{"formula": "Na14Bi5", "sg": "I-4, tetragonal", "xc": "r²SCAN", "volume [Å³ per atom]": 29.3}
{"formula": "Ti3SnB4", "sg": "Pmmm, orthorhombic", "case": "NSP calculation", "xc": "r²SCAN", "volume [Å³ per atom]": 12.2}
{"formula": "FeCrTeO6", "sg": "P-421m", "xc": "r2SCAN+U", "volume [Å³ per atom]": 10.6}
{"formula": "CuFeF5", "sg": "P-1, triclinic", "xc": "r2SCAN+U", "volume [Å³ per atom]": 12.9}